First-principles data

Within transition-state theory on RPBE with PBEsol's prefactor, one Sb adatom at the A step of Rh(111), the step with a square microfacet (remark: the same calculation in r2SCAN+rVV10 missed its lab check on barriers) is found to have a per-path rate constant for hopping along the foot of the step at 25 °C of 6700 s⁻¹, a per-path rate constant for hopping along the foot of the step at 100 °C of 370000 s⁻¹, a per-path rate constant for hopping along the foot of the step at 250 °C of 3.5e+07 s⁻¹ and a per-path rate constant for hopping along the foot of the step at 400 °C of 4.4e+08 s⁻¹.
one Cu adatom at the A step of Re(0001), the step with a square microfacet was studied in transition-state theory on RPBE with r2SCAN+rVV10's prefactor (remark: the same calculation in r2SCAN+rVV10 missed its lab check on barriers), where its per-path rate constant for hopping along the foot of the step at 25 °C equals 5200 s⁻¹, its per-path rate constant for hopping along the foot of the step at 100 °C equals 350000 s⁻¹, its per-path rate constant for hopping along the foot of the step at 250 °C equals 4.2e+07 s⁻¹ and its per-path rate constant for hopping along the foot of the step at 400 °C equals 6e+08 s⁻¹.